DFT results

With r2SCAN+U, we obtain for La$_2$ZnNiO$_5$ in Ima2, #46 a density of 6.50 g/cm³ and an energy above competing phases of 116 meV/atom.

With r2SCAN meta-GGA, we obtain for Pt$_2$ZrAl in P6$_3$/mmc, #194 a density of 12.30 g/cm³, an energy above competing phases of -53 meV/atom, a cohesive energy of 6.40 eV/atom and a states at Fermi level of 0.57 per eV per atom.

Calculations on Rb2C2O4 in Pbam with DFT (PBEsol) yield a density of 3.38 g/cm³.

With r2SCAN meta-GGA, we obtain for K2MnPt2 in Ibam a density of 5.89 g/cm³ and a cohesive energy of 3.29 eV/atom.